rhodium metal in Fm-3m, (7 5 -1)-oriented surface, unreconstructed, vicinal to (110) | GGA-PBEsol (remark: not checked against measurements) | WF: 4.71 eV
iridium(4 3 0) surface in Fm-3m, unreconstructed, vicinal to (110) | LDA on rescaled PBEsol geometries (remark: not checked against measurements) | WF: 5.26 eV; vs measured: Ir (fcc, Fm-3m): work function = 5.3 eV (polycrystal)